DFT results

Formula; Functional; Remark; Thermodynamic threshold energy at 0 K [eV]
electron-induced dipolar dissociation of gaseous MgH(OH) into H⁻ and Mg(OH)⁺; B2GP-PLYP-D3(BJ)//ωB97X-D3(BJ); not checked against measurements; 9.81